First-principles data

## zinc-blende GaP in F-43m, Si on Ga's site next to Si on Ga's site, in its lowest form at each charge
DFT-r2SCAN results
remark: the pair may not be bound; not checked against measurements
(+2/+1) defect level above the top of the valence band: 1.36 eV
pressure coefficient of the (+2/+1) charge transition level with respect to the valence band edge: -7 meV/GPa
pressure derivative of the (+2/+1) level depth below the conduction-band minimum: -12 meV/GPa